| Compound | Space group | System | Theory | Remark | Result |
|---|---|---|---|---|---|
| ordered PbSn2Zn0.5Hg0.5Se4 | #12 | - | PET-OMat-S (machine-learned potential) | - | heat of formation -0.39 eV/atom |
| K2TiRuO6 | Fm-3m | neutral Ru-on-Ti antisite, 40-atom cell | SCAN+rVV10 | - | density of states within about 0.4 eV of the Fermi energy 0.484 states/eV per atom |
| ordered Sc0.2In0.6Al0.2N (100) | #44 | film thickness 3.4 Å | r²SCAN | - | mean nearest-neighbour (NN) spacing 2.006 Å; film thickness (nucleus to nucleus) 2.919 Å; minimum distance between any two atoms 1.795 Å |
| ScFeCo2Sb2 | #31 | Cu_{Co} (next to 1 Fe, 4 Sb and 3 Sc), 1-in-8 replacement | r²SCAN | - | substitution energy -0.12 eV |
| Nb6Ni7 | - | (10-11)-oriented film, ~8 Å thick, outermost Nb replaced by Ti | GGA-PBEsol | - | work function φ 4.21 eV |
| Sn7SiGe8 | P1 | - | HSE | - | calculated energy separation between the highest filled and lowest empty states 0.083 eV |
| TaTiV3Cu | #160 | - | r²SCAN+SOC | - | density of states within about 0.4 eV of the Fermi energy 1.117 states/eV per atom |
| LiCdI3 | #12 | 2D sheet, 1-layer | HSE06+D3 | - | E_vac − E_CBM 3.15 eV |
| YTaN2O | Pnma | (100) surface, 8.5 Å film | r²SCAN | - | IP 5.37 eV |
| Au2AsPO8 | #5 | - | N12 | doubtful: it relaxed to a cell whose proportions differ from the given one's by over 8% | reciprocal of the direction-averaged inverse hole effective mass 2.449 m_e; Hill-averaged shear modulus G_H 14.68 GPa; aggregate Young's modulus Y (VRH) 37.20 GPa; frequency of the highest optical mode at Γ in the computed cell 1022 cm-1; enthalpy of mixing ΔH_mix from the C2/c end members AuPO4 and AuAsO4 4.614 meV per atom; Poisson's ratio from the Hill-averaged bulk and shear moduli 0.267 |
| ordered In0.8Ga0.2Te (001) | #71 | film thickness 10.8 Å | HISS | - | work function φ 4.65 eV |
| TaSi2 | #151 | Mg_{Ta}, 1-in-9 replacement | r²SCAN | - | density of states within about 0.4 eV of the Fermi energy 0.260 states/eV per atom |